{"formula": "Al2AsSb", "sg": "R3m", "case": "+2% uniaxial strain along [11-20]", "xc": "DFT-r2SCAN", "strain energy [meV atom⁻¹]": 3.046, "uniaxial stress (+ tensile, − compressive) [GPa]": 1.858}
{"formula": "Al2 N1 P1", "sg": "R3m, no. 160", "case": "[11̄00] axis strained uniaxially by +0.8%", "xc": "DFT-r2SCAN", "strain energy [meV atom⁻¹]": 0.497, "uniaxial stress (+ tensile, − compressive) [GPa]": 1.360}
{"formula": "SrCu2O3", "sg": "Cmmm", "case": "-3% biaxial strain in the (001) plane", "xc": "SevenNet-l3i5 (machine-learned potential)", "strain energy [meV atom⁻¹]": 29.19, "mean in-plane stress (negative in compression) [GPa]": -12.01}
{"formula": "TiMo3N2", "sg": "Imm2", "case": "-1% biaxial strain in the (001) plane", "xc": "PET-MAD-S 1.6 (machine-learned potential)", "strain energy [meV atom⁻¹]": 3.571, "mean in-plane stress (negative in compression) [GPa]": -4.839}
{"formula": "Rh1 Ru2", "sg": "Cmcm, no. 63", "case": "(100) in-plane biaxial strain of -3%", "xc": "PET-OMAD-S (machine-learned potential)", "strain energy [meV atom⁻¹]": 51.37, "mean in-plane stress (negative in compression) [GPa]": -21.16}
{"formula": "fct FePt", "case": "(001) in-plane biaxial strain of +1.6%", "xc": "SevenNet-0 (machine-learned potential)", "strain energy [meV atom⁻¹]": 4.718, "mean in-plane stress (negative in compression) [GPa]": 3.178}
{"formula": "Cu1 S3 Ta1", "sg": "Pnma, no. 62", "case": "(001) in-plane biaxial strain of +1.2%", "xc": "PET-OMat-S+D3(BJ) (machine-learned potential)", "strain energy [meV atom⁻¹]": 1.951, "mean in-plane stress (negative in compression) [GPa]": 1.360}
{"formula": "Ba2 Mo1 O6 Zr1", "sg": "Fm3̄m, no. 225", "case": "[111] axis strained uniaxially by -1.2%", "xc": "SevenNet-l3i5 (machine-learned potential)", "strain energy [meV atom⁻¹]": 1.060, "uniaxial stress (+ tensile, − compressive) [GPa]": -1.919}
{"formula": "Fe3 In1 O6", "sg": "R3, no. 146", "case": "(0001) in-plane biaxial strain of +1%", "xc": "SevenNet-l3i5 (machine-learned potential)", "strain energy [meV atom⁻¹]": 2.201, "mean in-plane stress (negative in compression) [GPa]": 3.127}
{"formula": "Al3 Ga1 N4", "sg": "P4̄3m, no. 215", "case": "(001) in-plane biaxial strain of -1%", "xc": "DFT-PBEsol", "strain energy [meV atom⁻¹]": 1.875, "mean in-plane stress (negative in compression) [GPa]": -2.817}
{"formula": "alpha-Sn₂P₂O₇", "sg": "P2₁/c, no. 14", "case": "(001) in-plane biaxial strain of -0.5%", "xc": "DFT-PBEsol", "strain energy [meV atom⁻¹]": 0.383, "mean in-plane stress (negative in compression) [GPa]": -0.427}
{"formula": "BiSb3Se3Te3", "sg": "R3m", "case": "+2.4% biaxial strain in the (001) plane", "xc": "MACE-MPA-0+D3(BJ) (machine-learned potential)", "strain energy [meV atom⁻¹]": 6.174, "mean in-plane stress (negative in compression) [GPa]": 1.373}